Compound & Symmetry & System & Method & Remark & ΔE$_{sub}$ [eV] \\
\hline
Au13Ag3 & Amm2 & Li substituting for Ag (next to 2 Ag and 10 Au), 1 in 6 & DFT (PBEsol) & - & -1.10 \\
KMo2O2Cl7 & C2/c & F substituting for Cl (site 4 of 4), 1 in 14 & WC & doubtful: it includes the strain energy of another functional's geometry & -1.73 \\
Mg$_2$ScBiO$_6$ & R3 & Hf$_{Sc}$ center, 1/7 substitution & DFT (LDA) & doubtful: it includes the strain energy of another functional's geometry & -0.83 \\
Sc$_4$RuAg & P4/mmm & Os$_{Ru}$ center, 1/4 substitution & r²SCAN+SOC & - & 0.24 \\
La$_2$RhBi$_4$ & P-4m2 & Si$_{Bi}$ center (site 2 of 3), 1/16 substitution & rev-vdW-DF2 & - & 1.30 \\
scheelite-type CaMoO4 & I41/a & Ru substituting for Mo, 1 in 4 & hybrid DFT (HSE06) & doubtful: it includes the strain energy of another functional's geometry & 5.81 \\
Cd$_6$SSe$_2$Te$_3$ & Pmm2 & Sb$_{Se}$ center, 1/4 substitution & hybrid DFT (HSE06) & - & 2.26 \\
ordered Cd$_{0.8}$Hg$_{0.2}$S$_{0.6}$Te$_{0.4}$ & Cm & Se$_{Te}$ center (next to 2 Cd and 2 Hg), 1/6 substitution & DFT (r2SCAN) & - & -0.34 \\